| Formula | Space group | Theory | Worst-axis resistivity scaling figure of merit ρ0 × λ [×10⁻¹⁶ Ω m²] |
|---|---|---|---|
| Sc2AgAl | P4/mmm | r2SCAN | 17.8 |
| Hf2Au6Zn | C2/m | r2SCAN | 27.0 |
| Zr5S2 | C2/c | r2SCAN | 47.7 |
| Y6SnP3S2 | C2/m | r2SCAN | 41.6 |